Simulation summary

| Crystal | Case | Theory | Al-P Wiberg bond order (bond to the leaving group) | Intrinsic atomic orbital charge on the central Al [e] | Intrinsic atomic orbital charge on the leaving P [e] |
|---|---|---|---|---|---|
| the first intermediate in the aqueous cleavage of the Al-P bond of AlCl2(H2O)-PH2 (a cluster model of AlP) by H3PO4 | 3 further explicit waters, etchant at 1 mol/L, a path on which the metal first binds the new group; at this point: with the bond whole and no new group other than water on the metal | ωB97M-V/SMD//B3LYP-D4 | 0.48 | 1.10 | 0.24 |